Relaxed structures from a DFT study of Nb on Si's site at the Si core of the basal 30° Shockley partial in SiC (P63mc)

They can include metastable forms and reference structures, such as a clean host or a free molecule. Learned potentials proposed many of the starting structures, and made any amorphous part.

The defect in the dipole's cell (C448NbSi447, net moment 1 μB), relaxed in r2SCAN:
896
Lattice="19.1785 -20.1684 -0.681 18.2296 20.1684 0.7312 0 0 12.3107" pbc="T T T"
Si 11.868 0.265 0.048
Si 17.144 0.311 0.034
Si 20.817 -2.199 0.135
C 15.395 -0.33 0.089
C 17.276 -17.96 0.187
Si 20.837 -17.333 0.192
C 20.889 -15.442 0.246
C 20.897 -5.353 0.243
Si 19.105 -4.729 0.23
C 19.052 -2.833 0.16
C 24.433 -2.802 0.189
Si 15.491 -2.219 0.195
Si 26.213 -2.148 0.203
C 15.554 -15.436 0.281
Si 19.115 -14.809 0.256
C 19.142 -12.914 0.289
C 24.502 -12.927 0.313
Si 15.584 -12.288 0.323
Si 20.926 -12.29 0.29
C 15.593 -10.403 0.324
C 20.933 -10.398 0.302
Si 17.37 -9.772 0.301
Si 22.714 -9.763 0.323
C 17.362 -7.879 0.285
C 22.706 -7.861 0.317
Si 15.583 -7.259 0.299
Si 20.919 -7.244 0.284
C 15.563 -5.374 0.273
Si 13.782 -4.755 0.313
Si 24.473 -4.699 0.28
C 13.742 -2.862 0.277
Si 10.25 -2.317 0.338
C 13.805 -12.902 0.364
C 10.255 -10.389 0.429
C 26.288 -10.404 0.384
Si 12.035 -9.772 0.376
C 12.033 -7.89 0.357
Si 10.253 -7.283 0.419
Si 26.285 -7.214 0.392
C 10.249 -5.411 0.422
C 26.281 -5.303 0.359
Si 28.071 -9.77 0.45
C 28.067 -7.858 0.476
Si 8.479 -4.783 0.496
Si 29.897 -4.707 0.543
C 8.487 -2.905 0.536
C 31.676 -5.356 0.595
C 29.946 -2.811 0.603
Si 4.999 -2.221 0.65
Si 8.667 0.248 0.592
C 3.221 -2.844 0.665
Si 31.769 -2.213 0.685
C 5.075 -0.327 0.748
C 31.908 -0.336 0.826
Si 3.327 0.312 0.775
Si 35.426 0.318 0.833
Si 30.175 0.306 0.9
C 3.427 2.203 0.872
Si 7.051 2.787 0.937
C 8.848 2.115 0.989
C 30.325 2.164 0.982
Si 33.745 2.842 0.952
C 7.09 4.685 0.995
Si 5.303 5.338 0.963
Si 7.112 7.86 1.04
Si 10.697 5.296 1.122
Si 32.018 5.375 1.065
C 10.689 7.211 1.124
Nb 28.372 2.859 1.156
C 28.472 4.95 1.176
Si 26.689 5.45 1.249
C 26.687 7.323 1.238
Si 12.472 7.852 1.206
Si 28.485 7.901 1.177
C 12.464 9.752 1.216
Si 24.925 10.404 1.23
C 24.928 12.284 1.224
Si 12.474 12.918 1.247
C 25.009 2.254 1.325
C 12.496 4.683 1.259
C 23.18 4.755 1.327
Si 16.075 5.349 1.329
Si 21.401 5.374 1.346
C 16.051 7.245 1.284
C 21.381 7.266 1.312
Si 17.826 7.876 1.306
Si 23.151 7.899 1.288
C 17.818 9.764 1.293
C 23.148 9.778 1.268
Si 14.249 10.387 1.262
Si 19.596 10.399 1.294
C 14.254 12.287 1.281
C 19.604 12.292 1.3
Si 17.828 12.914 1.308
Si 23.158 12.91 1.271
C 17.854 14.803 1.338
C 23.174 14.793 1.301
Si 16.083 15.434 1.337
Si 21.41 15.431 1.337
Si 25.072 0.351 1.443
C 14.339 2.189 1.424
C 19.703 2.216 1.432
Si 12.523 2.786 1.355
Si 17.915 2.837 1.43
Si 23.221 2.869 1.378
C 17.863 4.726 1.361
C 16.135 17.33 1.398
Si 17.925 17.962 1.415
C 23.342 -0.296 1.53
Si 19.805 0.321 1.538
C 18.007 19.857 1.492
C 18.058 -0.322 1.577
Si 14.452 0.298 1.602
C 19.934 -17.96 1.717
Si 18.17 -17.33 1.734
C 16.394 -2.846 1.733
C 21.729 -2.822 1.697
Si 18.15 -2.21 1.688
Si 23.5 -2.183 1.692
C 12.663 -0.351 1.695
C 18.217 -15.44 1.789
Si 16.448 -14.806 1.819
Si 21.793 -14.815 1.795
C 21.819 -12.916 1.827
Si 18.252 -12.29 1.832
Si 23.607 -12.294 1.849
C 18.261 -10.401 1.839
Si 20.039 -9.768 1.838
C 14.696 -7.878 1.847
C 20.031 -7.872 1.825
Si 18.248 -7.253 1.817
C 18.226 -5.364 1.781
C 23.581 -5.336 1.82
Si 16.441 -4.739 1.793
Si 21.782 -4.718 1.777
C 27.208 -2.73 1.818
Si 12.828 -2.233 1.808
C 16.472 -12.913 1.852
Si 12.926 -12.267 1.916
C 12.93 -10.391 1.907
C 23.61 -10.397 1.868
Si 14.704 -9.768 1.866
Si 25.394 -9.761 1.913
C 25.388 -7.849 1.92
Si 12.914 -7.264 1.884
Si 23.597 -7.232 1.861
C 12.895 -5.378 1.868
Si 11.114 -4.757 1.944
Si 27.192 -4.662 1.904
Si 9.363 -9.77 1.977
C 9.362 -7.895 1.963
Si 7.589 -7.274 2.024
Si 28.966 -7.228 2.034
C 7.598 -5.398 2.046
C 11.067 -2.831 1.952
C 28.977 -5.323 2.051
Si 5.838 -4.749 2.106
Si 7.665 -2.258 2.117
Si 29.054 -2.172 2.143
Si 32.584 -4.73 2.16
C 5.876 -2.855 2.163
C 32.638 -2.837 2.229
Si 2.349 -2.209 2.215
C 7.827 -0.366 2.195
Si 34.435 -2.205 2.264
C 2.422 -0.314 2.292
Si 0.67 0.318 2.313
Si 6.026 0.288 2.276
C 29.268 -0.305 2.444
C 34.527 -0.31 2.362
Si 32.768 0.322 2.393
Si 27.633 0.553 2.394
C 6.126 2.175 2.444
Si 4.345 2.82 2.428
C 32.855 2.214 2.491
C 4.395 4.713 2.486
Si 9.781 2.727 2.619
Si 31.099 2.861 2.552
C 9.791 4.645 2.625
C 31.124 4.751 2.607
Si 8.001 5.309 2.558
C 8.008 7.221 2.584
Si 29.373 5.439 2.7
C 29.381 7.317 2.72
Si 9.792 7.848 2.652
C 9.787 9.754 2.679
Si 11.569 10.39 2.745
C 25.816 4.792 2.81
Si 13.394 5.329 2.8
C 13.374 7.23 2.761
C 24.036 7.286 2.827
Si 15.153 7.865 2.811
Si 20.491 7.885 2.849
Si 25.809 7.916 2.784
C 15.144 9.757 2.807
C 20.485 9.771 2.831
C 25.811 9.787 2.764
Si 16.925 10.393 2.83
Si 22.261 10.404 2.812
C 11.57 12.297 2.772
C 16.933 12.289 2.842
C 22.267 12.292 2.812
Si 15.154 12.912 2.83
Si 20.495 12.915 2.84
C 11.606 2.136 2.897
C 22.352 2.231 2.936
C 27.513 2.296 2.941
Si 25.798 2.914 2.885
C 15.189 4.713 2.869
C 20.524 4.737 2.897
Si 18.742 5.361 2.892
Si 24.046 5.401 2.854
C 18.719 7.255 2.852
C 15.181 14.803 2.861
C 20.517 14.801 2.87
Si 18.75 15.435 2.887
C 18.797 17.329 2.944
C 26.043 -0.26 2.984
C 17.035 2.206 2.978
Si 15.237 2.824 2.952
Si 20.572 2.848 2.956
C 15.403 -0.334 3.133
C 20.697 -0.311 3.096
Si 17.149 0.31 3.091
Si 22.443 0.335 3.051
C 19.049 -2.834 3.241
Si 20.813 -2.2 3.216
C 17.276 -17.958 3.264
Si 20.839 -17.333 3.268
C 20.89 -15.442 3.323
Si 19.115 -14.809 3.333
C 15.564 -5.375 3.347
C 20.896 -5.354 3.322
Si 19.104 -4.729 3.309
C 13.743 -2.866 3.334
C 24.445 -2.792 3.265
Si 15.492 -2.222 3.26
Si 26.233 -2.128 3.28
Si 11.792 0.255 3.296
C 15.555 -15.435 3.357
C 13.809 -12.902 3.441
C 19.142 -12.913 3.366
C 24.5 -12.924 3.39
Si 15.587 -12.287 3.399
Si 20.926 -12.29 3.367
C 15.594 -10.402 3.399
C 20.932 -10.398 3.379
Si 17.37 -9.772 3.378
Si 22.714 -9.764 3.401
C 12.033 -7.889 3.434
C 17.363 -7.879 3.361
C 22.706 -7.863 3.396
Si 15.583 -7.26 3.376
Si 20.918 -7.245 3.362
C 26.282 -5.302 3.435
Si 13.783 -4.757 3.385
Si 24.478 -4.693 3.357
C 10.254 -10.38 3.51
C 26.288 -10.404 3.462
Si 12.037 -9.77 3.452
Si 28.071 -9.77 3.528
Si 10.252 -7.284 3.487
Si 26.285 -7.214 3.469
C 10.248 -5.414 3.493
C 28.067 -7.858 3.554
Si 8.476 -4.789 3.585
Si 29.895 -4.705 3.626
C 8.475 -2.916 3.646
Si 10.229 -2.315 3.598
C 31.673 -5.356 3.675
C 3.221 -2.844 3.736
C 29.937 -2.81 3.694
Si 5 -2.221 3.719
Si 31.75 -2.192 3.77
C 5.084 -0.326 3.791
Si 3.331 0.312 3.832
Si 8.594 0.263 3.841
C 31.859 -0.295 3.924
Si 35.427 0.32 3.911
C 3.43 2.202 3.946
Si 30.101 0.353 3.998
Si 7.037 2.803 4.022
Si 33.746 2.845 4.032
Si 5.3 5.343 4.041
C 8.813 2.139 4.085
C 30.204 2.244 4.101
C 7.082 4.695 4.074
Si 32.021 5.376 4.141
Si 7.111 7.86 4.117
C 10.218 -0.506 4.16
Si 10.699 5.296 4.196
C 10.69 7.211 4.2
Si 28.477 2.938 4.303
C 12.502 4.688 4.33
C 28.487 4.813 4.255
Si 26.71 5.421 4.326
C 26.708 7.301 4.313
Si 12.472 7.851 4.283
Si 28.487 7.918 4.257
C 12.465 9.751 4.294
C 23.148 9.779 4.346
Si 14.248 10.388 4.34
Si 24.924 10.406 4.309
C 24.928 12.286 4.302
Si 12.472 12.919 4.326
Si 23.158 12.911 4.347
C 24.953 2.259 4.43
Si 12.536 2.796 4.426
C 17.861 4.725 4.439
C 23.172 4.756 4.408
Si 16.074 5.348 4.407
Si 21.397 5.376 4.425
C 16.05 7.244 4.363
C 21.379 7.267 4.39
Si 17.826 7.876 4.384
Si 23.149 7.9 4.366
C 17.817 9.764 4.371
Si 19.596 10.399 4.372
C 14.254 12.288 4.359
C 19.604 12.292 4.378
Si 17.828 12.914 4.386
C 17.854 14.803 4.417
C 23.174 14.794 4.374
Si 16.083 15.436 4.415
Si 21.41 15.432 4.412
Si 25.103 0.369 4.505
C 14.356 2.191 4.496
C 19.699 2.215 4.51
Si 17.911 2.835 4.508
Si 23.197 2.868 4.468
C 16.136 17.331 4.476
Si 17.925 17.963 4.493
C 23.357 -0.292 4.591
Si 19.795 0.32 4.618
C 18.007 19.858 4.572
C 18.04 -0.32 4.658
Si 14.537 0.297 4.664
C 19.938 -17.96 4.794
Si 18.173 -17.33 4.811
C 16.383 -2.842 4.812
C 21.732 -2.821 4.773
Si 18.142 -2.209 4.766
Si 23.503 -2.176 4.765
C 12.847 -0.366 4.752
C 18.218 -15.44 4.867
Si 16.449 -14.805 4.897
Si 21.791 -14.811 4.873
C 16.472 -12.911 4.93
C 21.818 -12.913 4.905
Si 18.253 -12.289 4.91
Si 23.606 -12.294 4.928
C 18.26 -10.401 4.917
C 23.61 -10.396 4.947
Si 14.708 -9.775 4.944
Si 20.039 -9.768 4.915
C 14.706 -7.892 4.925
C 20.03 -7.872 4.903
Si 18.246 -7.252 4.894
Si 23.598 -7.231 4.938
C 12.928 -5.417 4.945
C 18.222 -5.364 4.859
C 23.582 -5.336 4.895
Si 16.436 -4.737 4.872
Si 21.783 -4.718 4.853
C 27.196 -2.732 4.898
Si 12.874 -2.26 4.882
Si 12.927 -12.27 4.99
C 12.93 -10.392 4.984
Si 25.394 -9.761 4.991
C 9.364 -7.886 5.042
C 25.388 -7.848 4.998
Si 12.931 -7.284 4.961
Si 11.154 -4.836 5.019
Si 27.189 -4.66 4.983
C 11.168 -3.007 5.021
Si 9.364 -9.764 5.056
Si 7.587 -7.274 5.103
Si 28.965 -7.228 5.112
C 7.59 -5.402 5.126
C 28.973 -5.324 5.129
Si 5.829 -4.754 5.184
Si 32.584 -4.726 5.235
C 5.844 -2.868 5.243
Si 7.602 -2.25 5.199
Si 29.023 -2.148 5.221
C 32.638 -2.83 5.3
Si 2.356 -2.209 5.292
Si 34.436 -2.202 5.339
C 7.615 -0.357 5.295
C 2.441 -0.313 5.368
C 34.529 -0.307 5.435
Si 0.678 0.317 5.39
Si 5.93 0.304 5.367
C 29.16 -0.259 5.51
Si 32.776 0.33 5.463
C 6.102 2.189 5.524
Si 4.335 2.832 5.508
C 32.854 2.221 5.565
Si 31.105 2.867 5.632
C 4.389 4.721 5.564
Si 8.002 5.31 5.635
Si 9.8 2.74 5.687
C 9.797 4.652 5.702
C 31.13 4.756 5.687
C 8.008 7.221 5.662
Si 9.793 7.848 5.73
C 27.585 2.381 5.826
Si 29.376 5.434 5.767
C 13.373 7.228 5.839
C 29.379 7.307 5.782
C 9.787 9.753 5.757
C 25.815 9.783 5.839
Si 11.569 10.39 5.823
C 11.569 12.297 5.85
C 10.245 -0.515 5.9
Si 25.829 2.931 5.919
C 15.187 4.712 5.95
C 25.818 4.801 5.885
Si 13.392 5.325 5.881
Si 24.047 5.403 5.928
C 18.719 7.255 5.93
C 24.04 7.287 5.902
Si 15.152 7.864 5.889
Si 20.491 7.886 5.927
Si 25.816 7.908 5.857
C 15.143 9.757 5.885
C 20.485 9.772 5.909
Si 16.925 10.393 5.907
Si 22.261 10.405 5.89
C 16.932 12.29 5.92
C 22.268 12.293 5.89
Si 15.153 12.913 5.908
Si 20.496 12.916 5.917
C 15.18 14.805 5.938
C 20.519 14.803 5.947
C 25.946 -0.282 6.049
C 11.637 2.154 5.956
C 22.34 2.229 6.021
Si 15.233 2.823 6.032
Si 20.566 2.847 6.038
C 20.522 4.736 5.976
Si 18.741 5.361 5.97
Si 18.751 15.436 5.965
C 18.8 17.33 6.021
Si 22.452 0.335 6.12
Si 27.589 0.556 6.146
C 17.032 2.206 6.06
C 15.394 -0.33 6.244
C 20.704 -0.313 6.17
Si 11.869 0.265 6.203
Si 17.144 0.311 6.189
C 17.276 -17.957 6.34
Si 20.839 -17.332 6.347
C 19.051 -2.834 6.316
C 24.431 -2.8 6.343
Si 20.815 -2.2 6.291
C 15.556 -15.434 6.436
C 20.889 -15.442 6.401
Si 19.116 -14.808 6.411
C 19.142 -12.913 6.444
Si 20.926 -12.289 6.445
C 17.363 -7.878 6.44
Si 20.918 -7.244 6.44
C 15.563 -5.375 6.428
C 20.896 -5.354 6.399
Si 19.105 -4.729 6.386
Si 24.473 -4.697 6.435
C 13.742 -2.862 6.432
Si 15.491 -2.219 6.35
Si 26.208 -2.136 6.354
C 13.808 -12.9 6.518
C 24.502 -12.927 6.468
Si 15.587 -12.287 6.478
C 15.594 -10.402 6.48
C 20.933 -10.398 6.457
C 26.288 -10.404 6.539
Si 12.037 -9.771 6.532
Si 17.37 -9.771 6.457
Si 22.714 -9.763 6.479
C 12.033 -7.89 6.512
C 22.706 -7.861 6.473
Si 15.583 -7.26 6.454
Si 26.285 -7.213 6.547
C 26.28 -5.3 6.515
Si 13.782 -4.755 6.468
Si 10.25 -2.317 6.493
C 10.256 -10.385 6.585
Si 28.07 -9.77 6.606
C 28.066 -7.857 6.632
Si 10.253 -7.282 6.574
C 10.25 -5.411 6.578
Si 8.479 -4.783 6.652
Si 29.896 -4.7 6.697
C 8.487 -2.905 6.691
Si 8.667 0.248 6.747
C 31.673 -5.352 6.75
C 3.221 -2.844 6.82
C 29.94 -2.802 6.756
Si 4.999 -2.221 6.805
Si 31.755 -2.192 6.841
C 5.075 -0.327 6.903
Si 3.327 0.313 6.93
C 31.883 -0.297 6.985
Si 35.425 0.32 6.987
C 3.428 2.203 7.026
Si 30.146 0.348 7.059
C 8.848 2.115 7.144
Si 7.051 2.788 7.092
Si 33.747 2.846 7.108
Si 5.304 5.338 7.118
C 30.209 2.248 7.171
C 7.09 4.685 7.15
Si 32.022 5.378 7.221
Si 7.112 7.86 7.195
Si 28.488 2.987 7.3
C 28.496 4.84 7.321
Si 10.697 5.296 7.277
C 10.689 7.211 7.279
Si 28.488 7.911 7.331
C 12.496 4.683 7.415
Si 26.712 5.425 7.4
C 16.051 7.245 7.44
C 26.708 7.302 7.391
Si 12.472 7.852 7.361
Si 23.152 7.899 7.443
C 12.464 9.752 7.371
C 17.817 9.765 7.449
C 23.148 9.778 7.424
Si 14.248 10.388 7.417
Si 19.595 10.4 7.449
Si 24.925 10.402 7.386
C 14.253 12.289 7.437
C 24.928 12.283 7.38
Si 12.472 12.921 7.403
Si 23.158 12.91 7.426
C 24.986 2.253 7.481
Si 12.523 2.786 7.51
Si 23.213 2.865 7.534
C 17.861 4.726 7.517
C 23.178 4.754 7.483
Si 16.074 5.349 7.485
Si 21.4 5.374 7.502
C 21.382 7.266 7.467
Si 17.826 7.876 7.461
C 19.603 12.293 7.456
Si 17.827 12.914 7.463
C 17.853 14.804 7.494
C 23.174 14.793 7.456
Si 16.082 15.437 7.492
Si 21.41 15.431 7.492
Si 25.072 0.354 7.598
C 14.339 2.189 7.58
C 19.695 2.215 7.589
Si 17.911 2.837 7.586
C 16.134 17.332 7.552
Si 17.924 17.963 7.57
C 18.006 19.858 7.647
C 18.058 -0.322 7.733
C 23.341 -0.297 7.687
Si 19.804 0.32 7.694
Si 18.149 -2.211 7.843
Si 23.5 -2.182 7.847
Si 14.451 0.298 7.757
C 19.937 -17.96 7.87
Si 18.175 -17.329 7.887
C 18.219 -15.439 7.944
C 18.225 -5.365 7.937
Si 16.441 -4.739 7.949
Si 21.782 -4.718 7.932
C 16.393 -2.846 7.889
C 21.729 -2.823 7.853
C 12.663 -0.351 7.851
Si 16.45 -14.805 7.975
Si 21.794 -14.815 7.95
C 16.473 -12.912 8.008
C 21.819 -12.916 7.982
Si 18.253 -12.289 7.988
Si 23.607 -12.294 8.005
C 18.261 -10.401 7.994
C 23.61 -10.396 8.024
Si 14.704 -9.769 8.022
Si 20.039 -9.768 7.993
C 14.695 -7.879 8.002
C 20.031 -7.872 7.98
Si 12.914 -7.264 8.039
Si 18.248 -7.253 7.972
Si 23.598 -7.231 8.017
C 12.895 -5.378 8.023
C 23.582 -5.334 7.976
C 27.208 -2.72 7.972
Si 12.828 -2.233 7.964
Si 12.927 -12.271 8.069
C 12.929 -10.394 8.062
Si 9.363 -9.77 8.132
Si 25.394 -9.761 8.069
C 9.361 -7.895 8.118
C 25.388 -7.849 8.075
Si 11.114 -4.756 8.1
Si 27.192 -4.655 8.059
C 11.067 -2.831 8.107
Si 7.589 -7.273 8.178
Si 28.966 -7.226 8.188
C 7.598 -5.398 8.201
C 28.976 -5.32 8.205
Si 5.838 -4.748 8.261
Si 32.583 -4.725 8.312
C 5.876 -2.855 8.319
Si 7.665 -2.258 8.273
Si 29.054 -2.16 8.297
C 32.635 -2.827 8.378
Si 2.349 -2.209 8.369
Si 34.435 -2.203 8.418
C 7.827 -0.366 8.351
C 2.423 -0.314 8.446
Si 6.026 0.287 8.432
C 34.526 -0.308 8.515
Si 0.671 0.318 8.467
Si 32.769 0.328 8.55
Si 27.64 0.551 8.5
C 29.279 -0.292 8.606
C 6.126 2.175 8.599
C 32.857 2.219 8.639
Si 4.346 2.82 8.583
C 4.395 4.713 8.641
Si 31.108 2.863 8.707
Si 8.001 5.309 8.714
C 8.008 7.221 8.739
C 27.621 2.376 8.821
Si 9.781 2.727 8.775
C 9.791 4.645 8.781
C 31.131 4.753 8.765
Si 29.377 5.431 8.848
Si 9.792 7.848 8.808
C 9.787 9.754 8.834
C 13.374 7.23 8.916
C 29.379 7.305 8.86
Si 25.817 7.906 8.936
C 25.814 9.78 8.916
Si 11.569 10.391 8.9
C 11.569 12.298 8.926
Si 25.851 2.92 8.978
C 15.189 4.713 9.024
C 25.827 4.793 8.957
Si 13.394 5.329 8.956
Si 18.741 5.361 9.047
Si 24.052 5.399 9.004
C 18.719 7.255 9.007
C 24.042 7.283 8.979
Si 15.153 7.865 8.967
Si 20.491 7.885 9.003
C 15.143 9.758 8.962
C 20.484 9.771 8.986
Si 16.925 10.394 8.985
Si 22.261 10.404 8.967
C 16.932 12.29 8.998
C 22.267 12.292 8.967
Si 15.153 12.914 8.985
Si 20.495 12.915 8.995
C 15.179 14.806 9.016
C 20.517 14.802 9.025
Si 18.75 15.435 9.042
C 11.606 2.136 9.052
C 17.034 2.206 9.134
C 22.342 2.229 9.088
Si 15.237 2.824 9.108
Si 20.567 2.848 9.111
C 20.522 4.736 9.052
C 18.797 17.329 9.098
C 26.059 -0.244 9.154
Si 17.148 0.31 9.247
Si 22.446 0.335 9.207
C 15.403 -0.334 9.289
C 20.699 -0.312 9.253
C 17.283 -17.958 9.414
Si 20.839 -17.333 9.423
C 19.05 -2.834 9.397
C 24.45 -2.787 9.419
Si 15.491 -2.222 9.415
Si 20.814 -2.2 9.371
Si 26.239 -2.118 9.438
C 15.557 -15.435 9.512
C 20.89 -15.442 9.479
Si 19.115 -14.809 9.489
C 19.142 -12.914 9.522
C 24.5 -12.924 9.546
Si 20.926 -12.29 9.523
C 20.932 -10.398 9.535
Si 17.37 -9.772 9.534
C 17.363 -7.879 9.516
Si 15.583 -7.26 9.532
Si 20.918 -7.245 9.518
C 15.563 -5.375 9.503
C 20.896 -5.354 9.478
Si 13.783 -4.757 9.54
Si 19.104 -4.729 9.465
Si 24.48 -4.69 9.512
C 13.743 -2.866 9.489
Si 11.792 0.255 9.451
C 13.809 -12.902 9.596
Si 15.587 -12.287 9.555
C 15.594 -10.402 9.555
C 26.288 -10.404 9.617
Si 12.037 -9.771 9.608
Si 22.714 -9.764 9.556
C 12.033 -7.89 9.589
C 22.706 -7.863 9.551
Si 10.252 -7.285 9.642
Si 26.285 -7.213 9.624
C 10.248 -5.414 9.648
C 26.283 -5.301 9.59
C 10.255 -10.383 9.661
Si 28.071 -9.77 9.683
C 28.067 -7.857 9.708
Si 8.476 -4.789 9.741
C 31.674 -5.356 9.827
Si 29.896 -4.705 9.778
C 8.475 -2.916 9.802
C 29.94 -2.809 9.844
Si 10.229 -2.315 9.754
C 3.221 -2.844 9.892
Si 5 -2.221 9.874
Si 31.754 -2.192 9.926
C 5.084 -0.326 9.946
Si 3.331 0.312 9.988
Si 8.594 0.263 9.996
C 31.87 -0.299 10.081
Si 35.431 0.319 10.065
C 3.43 2.202 10.101
Si 30.114 0.348 10.153
C 8.812 2.139 10.241
C 30.221 2.239 10.244
Si 7.037 2.803 10.177
Si 33.757 2.844 10.18
C 7.082 4.695 10.23
Si 5.3 5.343 10.197
C 10.218 -0.506 10.316
Si 28.497 2.938 10.311
Si 32.022 5.376 10.299
Si 7.111 7.86 10.273
C 28.492 4.809 10.396
Si 10.699 5.296 10.352
C 10.69 7.211 10.355
Si 12.472 7.851 10.439
Si 28.488 7.913 10.408
C 12.465 9.752 10.449
C 24.969 2.261 10.534
C 12.502 4.688 10.486
Si 26.715 5.419 10.476
C 16.05 7.244 10.518
C 21.381 7.267 10.544
C 26.709 7.298 10.47
Si 17.826 7.876 10.539
Si 23.151 7.899 10.518
C 17.817 9.764 10.526
C 23.148 9.778 10.5
Si 14.248 10.388 10.495
Si 19.596 10.399 10.527
Si 24.925 10.405 10.461
C 14.254 12.288 10.514
C 19.604 12.292 10.533
C 24.928 12.286 10.456
Si 12.473 12.919 10.48
Si 17.828 12.914 10.541
Si 23.158 12.911 10.501
C 23.174 14.794 10.529
Si 12.536 2.796 10.582
Si 23.205 2.869 10.6
C 17.862 4.725 10.594
C 23.176 4.756 10.557
Si 16.074 5.348 10.563
Si 21.399 5.375 10.577
C 17.854 14.803 10.572
Si 16.083 15.435 10.57
Si 21.41 15.432 10.567
C 16.137 17.33 10.628
Si 17.926 17.962 10.647
Si 25.118 0.372 10.661
C 14.355 2.191 10.652
C 19.7 2.215 10.667
Si 17.912 2.835 10.664
C 18.009 19.857 10.725
C 18.04 -0.32 10.813
C 23.369 -0.29 10.75
Si 14.536 0.297 10.82
Si 19.795 0.32 10.773
C 19.938 -17.961 10.95
C 21.735 -2.82 10.928
Si 18.143 -2.209 10.922
Si 23.507 -2.176 10.92
C 12.847 -0.366 10.907
Si 18.173 -17.331 10.967
C 18.218 -15.441 11.023
Si 21.79 -14.811 11.029
Si 18.246 -7.252 11.05
C 18.222 -5.364 11.015
C 23.583 -5.335 11.05
Si 16.436 -4.737 11.027
Si 21.784 -4.717 11.008
C 16.383 -2.842 10.968
Si 12.874 -2.26 11.038
Si 16.448 -14.806 11.053
C 16.471 -12.912 11.086
C 21.818 -12.914 11.06
Si 12.925 -12.27 11.145
Si 18.252 -12.29 11.066
Si 23.606 -12.294 11.083
C 12.93 -10.392 11.14
C 18.26 -10.401 11.072
C 23.61 -10.397 11.102
Si 14.708 -9.775 11.1
Si 20.039 -9.768 11.071
Si 25.394 -9.761 11.146
C 14.706 -7.892 11.08
C 20.03 -7.872 11.058
Si 12.93 -7.285 11.117
Si 23.598 -7.231 11.092
C 12.928 -5.417 11.101
Si 27.19 -4.662 11.137
C 27.2 -2.735 11.054
Si 9.365 -9.768 11.211
C 9.364 -7.888 11.197
C 25.388 -7.848 11.152
Si 11.154 -4.836 11.174
C 11.168 -3.007 11.176
Si 7.588 -7.276 11.257
Si 28.966 -7.229 11.266
C 7.59 -5.403 11.281
C 28.975 -5.325 11.283
Si 5.829 -4.755 11.339
Si 32.586 -4.732 11.388
C 5.844 -2.869 11.398
Si 7.602 -2.25 11.354
Si 2.356 -2.209 11.447
Si 29.031 -2.161 11.374
C 32.644 -2.84 11.451
Si 34.439 -2.206 11.494
C 7.615 -0.357 11.451
C 2.441 -0.314 11.523
Si 0.679 0.316 11.545
Si 5.929 0.304 11.523
C 34.539 -0.312 11.589
Si 32.787 0.321 11.619
C 29.179 -0.284 11.666
C 6.102 2.189 11.679
C 32.877 2.213 11.706
C 27.526 2.291 11.715
Si 4.335 2.832 11.663
C 4.389 4.721 11.719
Si 9.799 2.74 11.842
Si 31.131 2.859 11.773
C 31.129 4.75 11.843
Si 8.002 5.31 11.791
C 8.008 7.221 11.817
C 9.796 4.652 11.857
Si 29.374 5.426 11.923
C 29.38 7.308 11.929
Si 9.793 7.848 11.885
C 9.787 9.754 11.912
Si 25.809 2.928 12.034
C 25.82 4.797 12.034
Si 13.392 5.325 12.036
C 13.373 7.228 11.995
Si 15.153 7.864 12.045
Si 25.811 7.915 12.011
C 15.143 9.757 12.04
C 25.813 9.787 11.991
Si 11.569 10.39 11.978
Si 22.262 10.404 12.044
C 11.57 12.297 12.004
C 22.268 12.293 12.045
C 10.244 -0.515 12.055
C 11.637 2.154 12.112
C 15.188 4.712 12.105
C 20.526 4.736 12.129
Si 18.743 5.361 12.125
Si 24.046 5.403 12.08
C 18.72 7.255 12.084
C 24.038 7.286 12.056
Si 20.492 7.885 12.081
C 20.485 9.771 12.064
Si 16.925 10.392 12.063
C 16.933 12.288 12.075
Si 15.154 12.911 12.063
Si 20.496 12.915 12.072
C 15.182 14.802 12.093
C 20.519 14.802 12.103
Si 18.751 15.435 12.12
C 25.962 -0.291 12.224
Si 27.605 0.545 12.245
C 17.033 2.206 12.216
C 22.357 2.231 12.169
Si 15.233 2.823 12.188
Si 20.575 2.848 12.19
C 18.8 17.33 12.177
C 20.707 -0.311 12.324
Si 22.457 0.336 12.274
